According to transition-state theory on optB88-vdW//r2SCAN+rVV10, the reaction Hf(MeCp)2Me(OMe) → C14H19HfO* + H* (by C-H scission; Hf(MeCp)2Me(OMe) = methoxo(methyl)bis(methylcyclopentadienyl)hafnium) at a full inhibitor layer of butanal (bound by butanal → C4H7O* + ½ H2; 4.0 per nm²) on clean tungsten (110) surface (surface cell area 1.48 nm², p = 10 Pa) (remark: not checked against measurements; a product has no bond to the surface, and might desorb; with estimated vibrations) has a log10 of the reverse rate constant in s⁻¹ (250 °C) of 4.7.

According to transition-state theory on optB88-vdW//r2SCAN+rVV10, the reaction Mo(PhEt)2 → C16H19Mo* + H* (by C-H scission, on the surface's metal atoms; Mo(PhEt)2 = bis(ethylbenzene)molybdenum) at a full inhibitor layer of 3-hexyne (bound by hexyne → C6H9* + ½ H2; 2.8 per nm²), less one molecule per cell, on clean (100) surface of TiN (surface cell area 1.78 nm², p = 10 Pa) (remark: not checked against measurements; a spectator ligand has slipped on or left its metal; an unconfirmed saddle; with estimated vibrations) has a log10 of the reverse rate constant in s⁻¹ (250 °C) of 10.6.

According to transition-state theory on optB88-vdW//r2SCAN+rVV10, the reaction InCp → In* + C5H5* (InCp = (cyclopentadienyl)indium) on clean molybdenum (110) surface (surface cell area 1.12 nm², p = 10 Pa) (remark: r2SCAN+rVV10 missed its lab check on sticking probabilities; a higher saddle may lie on the way) has a log10 of the reverse rate constant in s⁻¹ (250 °C) of 2.0 and a log10 of the reaction probability per collision (250 °C) of 0.0.

According to transition-state theory on optB88-vdW//r2SCAN+rVV10, the reaction HfCp(NMe2)3 → C11H22HfN3* + H* (by C-H scission; HfCp(NMe2)3 = (cyclopentadienyl)tris(dimethylamido)hafnium) at a full inhibitor layer of CF3COOH (bound by CF3COOH → C2O2F3* + ½ H2; 6.3 per nm²), less one molecule per cell, on bare Ru(0001) (1.57 nm² cell, gas at 10 Pa) (remark: not checked against measurements; a product has no bond to the surface, and might desorb; with estimated vibrations) has a log10 of the reverse rate constant in s⁻¹ (250 °C) of -5.6.